Computed values

At the r2SCAN+rVV10 level, ZrO2:(Lu,Ta) in the polar Pca2₁ phase, on 6.25% and 6.25% of cation sites respectively (fully relaxed, single Zr28Lu2Ta2O64 SQS) shows an average low-frequency dielectric constant at constant strain of 25.0, an εa at fixed strain (static, long axis) of 21.5, a strain-clamped static dielectric constant εbb of 27.1 and a low-frequency dielectric constant along [001], the polar axis, at constant strain of 26.5.
According to r2SCAN, Ti-doped t-Hf0.5Zr0.5O2 (P42/nmc, 6.25% Ti on cation sites) (film constrained in plane to the (001) net of the polar phase, biaxially strained by -1%, own lowest-energy orientation, alloy modeled by one Hf15Zr15Ti2O64 SQS) (remark: the same calculation in r2SCAN+rVV10 missed its lab check; the tetragonal cell is distorted, and is tetragonal only on average; functionals disagree widely) has an average low-frequency dielectric constant at constant strain of 31.7, an ε⊥ at constant strain (4-fold axis in-plane) of 39.1, a lowest eigenvalue of the clamped static dielectric tensor of 19.6, an intermediate principal static κ at fixed strain of 36.4 and an ε_max^S (static, largest principal value) of 39.2.
According to LDA, Hf0.5Zr0.5O2:(Al,Ta) in the polar Pca2₁ phase, on 6.25% and 6.25% of cation sites respectively (fully relaxed, single Hf14Zr14Al2Ta2O64 SQS) has an average low-frequency dielectric constant at constant strain of 23.2, an εa at fixed strain (static, long axis) of 19.8, a strain-clamped static dielectric constant εbb of 25.4 and a low-frequency dielectric constant along [001], the polar axis, at constant strain of 24.4.
According to PBEsol, Nd-doped monoclinic ZrO2 (P21/c) with Nd on 18.8% of cation sites and charge-compensating vacancies on 4.69% of O sites (fully relaxed, single Zr26Nd6O61 SQS) has an average low-frequency dielectric constant at constant strain of 21.4, a lowest eigenvalue of the clamped static dielectric tensor of 18.8, an intermediate principal static κ at fixed strain of 21.8 and an ε_max^S (static, largest principal value) of 23.7.
According to r2SCAN+rVV10, tetragonal (P42/nmc) Hf0.5Zr0.5O2 with Ge on 3.12% of the cation sites and Ti on 3.12% of the cation sites (stress-free, one quasi-random Hf15Zr15GeTiO64 cell) (remark: this method missed its lab check; the cell is held, and may deform if free) has an average low-frequency dielectric constant at constant strain of 61.8, a lowest eigenvalue of the clamped static dielectric tensor of 18.7, an intermediate principal static κ at fixed strain of 69.3 and an ε_max^S (static, largest principal value) of 97.3.
According to r2SCAN, polar orthorhombic (Pca21) HfO2 with La on 12.5% of the cation sites, Ti on 6.25% of the cation sites and compensating vacancies on 3.12% of the O sites (stress-free, one quasi-random Hf26La4Ti2O62 cell) (remark: the polar phase is strongly distorted) has an average low-frequency dielectric constant at constant strain of 25.8, an εa at fixed strain (static, long axis) of 21.7, a strain-clamped static dielectric constant εbb of 27.4 and a low-frequency dielectric constant along [001], the polar axis, at constant strain of 28.4.
At the r2SCAN+rVV10 with PBEsol's Born charges and ε∞ level, a rutile TiO2/SiO2 (100) superlattice (2 and 1 cation planes in turn, stress-free, space group Pnnm, the ideal rutile cell's axes, single domain at 0 K and fixed strain) (remark: this method missed its lab check; undoped rutile TiO2 comes out much too soft) shows an average total (electronic + ionic) dielectric constant of 48.8, a static k value (out of plane) of 31.5, a static relative permittivity along the a axis of 31.5, a static permittivity in the b direction of 27.1 and a static permittivity parallel to the c axis of 87.6.
At the r2SCAN level, monoclinic HfO2 (P21/c) alloyed with La and P at 9.38% and 9.38% of the metal sites, respectively (fully relaxed, single Hf26La3P3O64 SQS) shows an average low-frequency dielectric constant at constant strain of 20.7, a lowest eigenvalue of the clamped static dielectric tensor of 17.3, an intermediate principal static κ at fixed strain of 20.9 and an ε_max^S (static, largest principal value) of 23.9.